Computed values

Within r2SCAN+rVV10, a Fe atom (in C8H17FeN2; bonded to 2 N, and to 2 O of the surface) of the adsorbed product of the step O-H* + Fe(iPr-amd)2 → O-Fe(iPr-amd)* + HiPr-amd (iPr-amd = N,N'-diisopropylacetamidinato) on OH-terminated α-cristobalite SiO2(101) bearing 4.9 single Si–OH groups per square nanometer (surface coverage 0.61 nm⁻²) (remark: the product may have lower forms) is found to have a shortest bond length Fe-N of 2.01 Å, a longest bond length Fe-N of 2.13 Å, a shortest bond length Fe-O (to the surface) of 1.85 Å, a longest bond length Fe-O (to the surface) of 2.26 Å and a height above the adsorbate-free surface's top heavy atom of 0.8 Å.